First-principles data

SevenNet-0+D3(BJ) (machine-learned potential) predicts that MgSn3O4 [I4mm] (+1.2% shear strain between [110] and [001]) has an E(ε) − E(0) of 0.025 meV atom⁻¹ and a shear stress component of 0.033 GPa.